First-principles data

Calculations on [Co(CH₃S)(H₂O)₅]⁺ in aqueous solution (octahedral, quartet, ligand bound by 1 thiol S; ligand, in any protonation state: methanethiolate) with ωB97M-V/SMD//B3LYP-D4 with 12 explicit outer waters yield a total intrinsic atomic orbital charge on the outer waters of 0.28 e.

With ωB97M-V//ωB97X-D3(BJ), we obtain for gaseous SOF3 (name: trifluorooxosulfur) a change in the cation's energy on relaxing from the neutral's geometry of -3.03 eV and a change in the anion's energy on relaxing from the neutral's geometry of -1.56 eV.

Calculations on Nb_Mo in free-standing monolayer MoSi₂N₄ with rev-vdW-DF2 (remark: not checked against measurements) yield a formation energy when neutral (from bcc Nb and bcc Mo) of -0.29 eV.

With DFT-r2SCAN, we obtain for an O atom (bonded to 1 In, 1 Ga and 2 Zn; 3.04 Å from the defect) at an O vacancy (charge +2; the missing O was bonded to 2 In and 1 Ga; nearest metals In at 2.3 Å, In at 2.4 Å, Ga at 2.6 Å, Zn at 3.4 Å and Ga at 3.5 Å) in amorphous 3:1:2 indium-gallium-zinc oxide (remark: not checked against measurements; a learned potential made the glass; without the cell's charged background, about 0.2 eV higher per unit of positive charge; with the core hole its sign may differ) an initial-state O 1s binding-energy shift (relative to its element's mean in the defect-free film) of 1.44 eV and an initial-state O 1s binding-energy shift (relative to the same atom without the defect) of 0.49 eV.

With B2GP-PLYP-D3(BJ)//ωB97X-D3(BJ), we obtain for the gas-phase ion-pair dissociation e⁻ + SbO₂Br → SbOBr⁺ + O⁻ + e⁻ (remark: not checked against measurements) a thermochemical threshold energy at 0 K of 10.78 eV.

Calculations on the (0001) Shockley partial with b = 1/3⟨1-100⟩ and 90° character in zinc monoxide [P6₃mc, #186] (Burgers vector 1/3⟨1-100⟩, line along ⟨11-20⟩, glide plane (0001), core structure: glide set, unreconstructed, dipole array with cores 15 Å apart) with DFT-r2SCAN (remark: not checked against measurements; the cell has little or no gap, so it may not be converged) yield a smallest bond angle (at the O core) of 97 degrees and a largest bond angle (at the O core) of 122 degrees.

Calculations on pyrrole adsorbed on methylated amorphous SiO2 (a model of SiOCH), with 2.8 Si-CH3 and 1.4 OH per nm² (1.45 nm² cell) with transition-state theory on HSE06-D3(BJ)//r²SCAN+rVV10 (remark: not checked against measurements; one patch of a glass that a learned potential made; the slab may have a lower form) yield a Arrhenius activation energy of molecular desorption (250 °C) of 0.63 eV, a log10 of the rate constant of molecular desorption in s⁻¹ (150 °C) of 8.6, a log10 of the rate constant of molecular desorption in s⁻¹ (250 °C) of 10.1, a log10 of the rate constant of molecular desorption in s⁻¹ (350 °C) of 11.0 and a log10 of the rate constant of molecular desorption in s⁻¹ (450 °C) of 11.7.

Calculations on SiHCl₃(ads) → SiCl₃(ads) + H(ads) on Si-terminated NiSi₂(111) with harmonic transition-state theory on RPBE//rev-vdW-DF2 yield a log10 of the backward rate constant in s⁻¹ (300 °C, per site at unit coverages) of 1.9 and a log10 of the reaction probability per collision from the gas (300 °C) of -11.5.

Calculations on a Zn atom (neighbours O at 1.94, 1.97 and 2.03 Å; H at 1.67 Å; nearest metal Zn at 2.78 Å; 1.67 Å from the defect) at an O vacancy holding two H (charge +2; as one H on metal and a hydroxyl; the missing O was bonded to 4 Zn; nearest metals Zn at 2.0 Å, Zn at 2.3 Å, Zn at 2.3 Å, Zn at 2.3 Å and Zn at 3.5 Å) in amorphous 1:1:4 indium-gallium-zinc oxide with DFT-r2SCAN (remark: not checked against measurements; a learned potential made the glass; without the cell's charged background, about 0.2 eV higher per unit of positive charge; with the core hole its sign may differ) yield an initial-state Zn 1s binding-energy shift (relative to its element's mean in the defect-free film) of 0.65 eV and an initial-state Zn 1s binding-energy shift (relative to the same atom without the defect) of 0.82 eV.

With DFT-PBEsol, we obtain for diffusion of In-site Ca via In vacancies in cubic diindium trioxide (path: the lowest for long-range travel, charge -4) (remark: the pair may not be bound; not checked against measurements) a migration barrier of 2.02 eV.

With r²SCAN-D4//ωB97X-D3(BJ), we obtain for gaseous MoI4⁻ (quartet, anion of: molybdenum tetraiodide) (remark: the doublet is spin-contaminated, so the true gap may differ much) an electronic energy of the doublet relative to the quartet of 0.48 eV.

With ωB97M-V//r²SCAN+rVV10, we obtain for a full inhibitor layer of benzenethiol (bound by PhSH + OH* → C6H5S* + H2O) on a-HfO₂ (6.7 OH/nm²) (A = 1.19 nm², θ = 4.2 molecules nm⁻²) (remark: r2SCAN+rVV10 missed its lab check on layers' densities and losses; one patch of a glass that a learned potential made; the full layer is unfavourable at 200 °C and 100 Pa) a mean reaction energy per molecule of -0.09 eV and a reaction energy of putting back the most weakly held molecule of 0.27 eV.

Calculations on the reactant complex of the gas-phase ligand exchange MoH2Cp2 + Al(CH3)3 → MoH(CH3)Cp2 + AlH(CH3)2 (singlet spin state) with ωB97M-V//ωB97X-D3(BJ) (remark: not checked against measurements) yield an enthalpy at 298 K relative to the separated reactants of -71.5 kJ/mol.

Calculations on an O atom (neighbours In at 2.13 Å (which has 6 O), In at 2.13 Å (4 O), In at 2.14 Å (6 O), In at 2.31 Å (6 O); 3.58 Å from the defect) at an O vacancy (charge +1; the missing O was bonded to 4 In; nearest metals In at 2.0 Å, In at 2.3 Å, In at 2.4 Å, In at 2.8 Å and Zn at 3.7 Å) in a-In-Zn-O (cation ratio In:Zn = 2:1) with HSE06 on r²SCAN geometries (remark: a learned potential made the glass; the structure isn't a minimum in HSE06; it may ionize in a larger cell; this form is never the stable one in HSE06) yield a net s spin on the atom (in its PAW sphere) of 0.005 electrons and a net p spin on the atom (in its PAW sphere) of 0.032 electrons.

With r²SCAN+rVV10, we obtain for one Au atom on free-standing monolayer h-BN with a Stone-Wales defect (where it lands from above) (remark: the atom heals the defect) a Bader charge of Au of -0.32 e, a Hirshfeld moment of Au of 0.55 μB, a net spin moment of 1 μB and a shortest Au-B distance of 2.18 Å.

With rev-vdW-DF2 with HSE06 band edges, we obtain for W_Zr in hafnium zirconate [Cmmm, #65] (atoms exchanged with reservoirs of the pure elements) (remark: not checked against measurements) a formation energy with Fermi level in mid gap of 4.07 eV and a most stable charge with Fermi level in mid gap of 2 e.